Computed values

MACE-MPA-0 (machine-learned potential) predicts that Ca2CrMoO8 in I-4m2, #119 has a Hill-averaged shear modulus G_H of 24.39 GPa, a VRH Young's modulus of 65.45 GPa, a highest zone-center phonon frequency of the computed cell of 899.0 cm-1, an alloy formation enthalpy from the I41/amd parent compounds CaCrO4 and CaMoO4 of 1.870 meV atom⁻¹, an isotropic Poisson ratio (VRH) of 0.342 and an aggregate compressional wave velocity V_P of 5.547 km/s.